First-principles data

| Compound | Symmetry | Case | Method | Mean density of states in a window of roughly ±0.2 eV centred on EF [states/eV per atom] | E_strain [meV/atom] | Mean biaxial stress (tension positive) [GPa] |
|---|---|---|---|---|---|---|
| Au3Pt2 | R-3m | biaxially strained by -1% in the (0001) plane | r²SCAN | 0.418 | 3.015 | -3.018 |